DFT results

rhombohedral CuFeF6 (R-3), element: Li by r2SCAN+U => average Li intercalation voltage 4.90 V, Li insertion capacity 112 mAh/g
TlFeF4 (P21/m) by r2SCAN+U => cell volume per atom 16 Å^3/atom
SrNiCuGe2 (I-4m2) by DFT (r2SCAN) => B_0 81 GPa
trigonal chromium sulfide chloride (P-31m) by r2SCAN+rVV10 => cell volume per atom 19 Å^3/atom
tetragonal LiTlCa2O4 (I4/mmm) by DFT (r2SCAN) => crystal density 5.67 g/cm³
tetragonal RbPdCN (P4mm) by r2SCAN+rVV10 => magnetization M 0.0 μB per atom
tetragonal LiGaSnSe4 (I-4) by r2SCAN+rVV10 => crystal density 4.65 g/cm³, decomposition energy (negative if stable) 25 meV atom⁻¹, E_coh 3.46 eV per atom
tetragonal Sc2Co3RuSi4 (P-4m2) by DFT (r2SCAN) => crystal density 5.68 g/cm³, decomposition energy (negative if stable) 27 meV atom⁻¹, E_coh 5.45 eV per atom, N(E_F) 0.42 per eV per atom